Q: What does DFT-PBEsol give for the band of the skeletal bend at C bonded to O and Ru (mixed with the skeletal bend at Ru bonded to six C and O; the highest in wavenumber of 3 such; 2 modes per cell) at the reacting site after the step Ru(chd)(CO)3 → Ru(chd)(CO)2* + CO (chd = 1,3-cyclohexadiene) on α-cristobalite SiO2(101) with 4.9 single silanols per nm² (1.6 nm² cell) (remark: not checked against measurements; the product may have lower forms)?
A: The IR intensity per cell from the dynamic dipole normal to the surface is 5.6 km/mol.